| Formula | Space group | Functional | Remark | Mixing energy relative to Al4CO4 and Al4CS4 in the Cmc21 structure [meV per atom] |
|---|---|---|---|---|
| Al8C2S7O | Cm | HSE | doubtful: the cell and its end members may not have kept one structure | 79.81 |